Calculated properties

crystal  symmetry  method  elastic Debye temperature [K]
tetragonal Rh2Ti2AsP  No. 115  optB88-vdW  371.8
orthorhombic CrMgO4  No. 63  r2SCAN  555.8
Sr2MgZn  P4/mmm  PBEsol+SOC  215.0
trigonal Zn3Mg3S2Te4  No. 156  PBEsol  214.6
orthorhombic Ru2MoNb3  No. 65  HSE06  448.4
tetragonal TlGaOs  No. 107  PBEsol  251.0
cubic Sc4CaSrO8  No. 216  MACE-MPA-0+D3(BJ) (machine-learned potential)  457.0
tetragonal CuRh2Zr  No. 123  PBEsol  404.2